Calculated properties

Formula & Symmetry & Method & Result \\
\hline
Ba2Ag4Sn3Sb & P-4m2 & r²SCAN & electric field gradient V_zz at Ba 2.19 ×10²¹ V/m²; asymmetry parameter η of the Ba EFG tensor 0.60; size of the Ba NMR quadrupolar coupling C_Q 12.5 MHz; maximum barium nuclear quadrupole resonance (NQR) frequency 6.61 MHz; electric field gradient V_zz at Sb -18.6 ×10²¹ V/m²; asymmetry parameter η of the Sb EFG tensor 0.00 \\
RbNaFe2Br8 & C2/m & r²SCAN+U+rVV10 & electric field gradient V_zz at Rb -3.62 ×10²¹ V/m²; asymmetry parameter η of the Rb EFG tensor 0.87; size of the Rb NMR quadrupolar coupling C_Q 11.7 MHz; maximum rubidium nuclear quadrupole resonance (NQR) frequency 6.54 MHz; electric field gradient V_zz at Na -0.20 ×10²¹ V/m²; asymmetry parameter η of the Na EFG tensor 0.08 \\
TlCdFe2Cl8 & P1 & r²SCAN+U+rVV10 & electric field gradient V_zz at Tl -9.78 ×10²¹ V/m²; asymmetry parameter η of the Tl EFG tensor 0.27; electric field gradient V_zz at Cd -2.98 ×10²¹ V/m²; asymmetry parameter η of the Cd EFG tensor 0.22 \\
Ra2NbVO6 & I4/mmm & r²SCAN+U & electric field gradient V_zz at V -6.77 ×10²¹ V/m²; asymmetry parameter η of the V EFG tensor 0.00; size of the V NMR quadrupolar coupling C_Q 8.51 MHz; maximum vanadium nuclear quadrupole resonance (NQR) frequency 1.82 MHz \\
Y3As2Se & Immm & r²SCAN & electric field gradient V_zz at As 0.88 ×10²¹ V/m²; asymmetry parameter η of the As EFG tensor 0.81; size of the As NMR quadrupolar coupling C_Q 6.62 MHz; maximum arsenic nuclear quadrupole resonance (NQR) frequency 3.65 MHz; electric field gradient V_zz at Se -1.78 ×10²¹ V/m²; asymmetry parameter η of the Se EFG tensor 0.54 \\
Ti2Pd9In & P4/mmm & r²SCAN & electric field gradient V_zz at Ti 0.10 ×10²¹ V/m²; asymmetry parameter η of the Ti EFG tensor 0.00; size of the Ti NMR quadrupolar coupling C_Q 0.581 MHz; maximum titanium nuclear quadrupole resonance (NQR) frequency 0.124 MHz; electric field gradient V_zz at In 2.03 ×10²¹ V/m²; asymmetry parameter η of the In EFG tensor 0.00 \\
Cs6UO6 & R-3 & r²SCAN+rVV10 & electric field gradient V_zz at Cs -18.8 ×10²¹ V/m²; asymmetry parameter η of the Cs EFG tensor 0.70; size of the Cs NMR quadrupolar coupling C_Q 1.56 MHz; maximum cesium nuclear quadrupole resonance (NQR) frequency 0.316 MHz; electric field gradient V_zz at U 3.38 ×10²¹ V/m²; asymmetry parameter η of the U EFG tensor 0.00 \\
ScTiSbO6 & P-31c & r²SCAN & electric field gradient V_zz at O 6.90 ×10²¹ V/m²; asymmetry parameter η of the O EFG tensor 0.71; size of the O NMR quadrupolar coupling C_Q 4.27 MHz; maximum oxygen nuclear quadrupole resonance (NQR) frequency 1.19 MHz \\
Zr6RhPd & R-3 & r²SCAN & electric field gradient V_zz at Pd 3.63 ×10²¹ V/m²; asymmetry parameter η of the Pd EFG tensor 0.01; size of the Pd NMR quadrupolar coupling C_Q 58.0 MHz; maximum palladium nuclear quadrupole resonance (NQR) frequency 17.4 MHz \\
BaAgIrF6 & P312 & r²SCAN & electric field gradient V_zz at Ag 5.43 ×10²¹ V/m²; asymmetry parameter η of the Ag EFG tensor 0.00; electric field gradient V_zz at Ba -0.122 ×10²¹ V/m²; asymmetry parameter η of the Ba EFG tensor 0.00; size of the Ba NMR quadrupolar coupling C_Q 0.695 MHz; maximum barium nuclear quadrupole resonance (NQR) frequency 0.347 MHz \\
Na3Li3Fe2F12 fluoride garnet & - & r²SCAN+U & electric field gradient V_zz at Na -0.36 ×10²¹ V/m²; asymmetry parameter η of the Na EFG tensor 0.76; size of the Na NMR quadrupolar coupling C_Q 0.896 MHz; maximum sodium nuclear quadrupole resonance (NQR) frequency 0.489 MHz; electric field gradient V_zz at Li -0.029 ×10²¹ V/m²; asymmetry parameter η of the Li EFG tensor 0.00 \\
BaMn2(PO4)2 & I41/acd & r²SCAN+U & electric field gradient V_zz at Ba 2.68 ×10²¹ V/m²; asymmetry parameter η of the Ba EFG tensor 0.00; size of the Ba NMR quadrupolar coupling C_Q 15.3 MHz; maximum barium nuclear quadrupole resonance (NQR) frequency 7.64 MHz; electric field gradient V_zz at Mn 2.58 ×10²¹ V/m²; asymmetry parameter η of the Mn EFG tensor 0.15 \\
NbFe2Ni & P4/mmm & r²SCAN & electric field gradient V_zz at Ni -1.44 ×10²¹ V/m²; asymmetry parameter η of the Ni EFG tensor 0.00; size of the Ni NMR quadrupolar coupling C_Q 5.64 MHz; maximum nickel nuclear quadrupole resonance (NQR) frequency 2.82 MHz \\
RbCl5 & Cm & r²SCAN+rVV10 & electric field gradient V_zz at Rb 1.37 ×10²¹ V/m²; asymmetry parameter η of the Rb EFG tensor 0.02; size of the Rb NMR quadrupolar coupling C_Q 4.42 MHz; maximum rubidium nuclear quadrupole resonance (NQR) frequency 2.21 MHz \\
LaCoRh2B & P4/mmm & r²SCAN & electric field gradient V_zz at Co -8.77 ×10²¹ V/m²; asymmetry parameter η of the Co EFG tensor 0.00; size of the Co NMR quadrupolar coupling C_Q 89.1 MHz; maximum cobalt nuclear quadrupole resonance (NQR) frequency 19.1 MHz; electric field gradient V_zz at Rh -7.93 ×10²¹ V/m²; asymmetry parameter η of the Rh EFG tensor 0.13 \\
GeSiO4 & I-4 & r²SCAN & electric field gradient V_zz at O 10.9 ×10²¹ V/m²; asymmetry parameter η of the O EFG tensor 0.33; size of the O NMR quadrupolar coupling C_Q 6.77 MHz; maximum oxygen nuclear quadrupole resonance (NQR) frequency 1.99 MHz \\
Mg2Pt3Al9 & Cmcm & r²SCAN & electric field gradient V_zz at Mg 0.36 ×10²¹ V/m²; asymmetry parameter η of the Mg EFG tensor 0.40; size of the Mg NMR quadrupolar coupling C_Q 1.73 MHz; maximum magnesium nuclear quadrupole resonance (NQR) frequency 0.505 MHz \\
Ba2PdThO6 & Fm-3m & r²SCAN & electric field gradient V_zz at Ba 0.00 ×10²¹ V/m²; electric field gradient V_zz at Pd 0.00 ×10²¹ V/m²; electric field gradient V_zz at Th 0.00 ×10²¹ V/m²; electric field gradient V_zz at O 9.29 ×10²¹ V/m²; asymmetry parameter η of the O EFG tensor 0.00; size of the O NMR quadrupolar coupling C_Q 5.75 MHz \\
NaLaI4 & P2/m & r²SCAN+rVV10 & electric field gradient V_zz at Na 0.29 ×10²¹ V/m²; asymmetry parameter η of the Na EFG tensor 0.35; size of the Na NMR quadrupolar coupling C_Q 0.722 MHz; maximum sodium nuclear quadrupole resonance (NQR) frequency 0.368 MHz; electric field gradient V_zz at La -6.98 ×10²¹ V/m²; asymmetry parameter η of the La EFG tensor 0.37 \\
YCoCuSi2 & I-4m2 & r²SCAN & electric field gradient V_zz at Cu -0.88 ×10²¹ V/m²; asymmetry parameter η of the Cu EFG tensor 0.00; size of the Cu NMR quadrupolar coupling C_Q 4.70 MHz; maximum copper nuclear quadrupole resonance (NQR) frequency 2.35 MHz; electric field gradient V_zz at Si 1.39 ×10²¹ V/m²; asymmetry parameter η of the Si EFG tensor 0.69 \\
La4AgAl3 & P4/mmm & r²SCAN & electric field gradient V_zz at Ag -1.07 ×10²¹ V/m²; asymmetry parameter η of the Ag EFG tensor 0.00 \\
CuSeO3 & Pbca & r²SCAN+U & electric field gradient V_zz at Cu -18.3 ×10²¹ V/m²; asymmetry parameter η of the Cu EFG tensor 0.49; size of the Cu NMR quadrupolar coupling C_Q 97.4 MHz; maximum copper nuclear quadrupole resonance (NQR) frequency 50.6 MHz; electric field gradient V_zz at Se -35.8 ×10²¹ V/m²; asymmetry parameter η of the Se EFG tensor 0.17 \\
RbKC2 & Pnma & r²SCAN & electric field gradient V_zz at Rb -1.72 ×10²¹ V/m²; asymmetry parameter η of the Rb EFG tensor 0.60; size of the Rb NMR quadrupolar coupling C_Q 5.54 MHz; maximum rubidium nuclear quadrupole resonance (NQR) frequency 2.93 MHz; electric field gradient V_zz at K -1.68 ×10²¹ V/m²; asymmetry parameter η of the K EFG tensor 0.74 \\
Sr6NiIr & C2/m & r²SCAN+rVV10 & electric field gradient V_zz at Ni 0.38 ×10²¹ V/m²; asymmetry parameter η of the Ni EFG tensor 0.17; size of the Ni NMR quadrupolar coupling C_Q 1.48 MHz; maximum nickel nuclear quadrupole resonance (NQR) frequency 0.745 MHz \\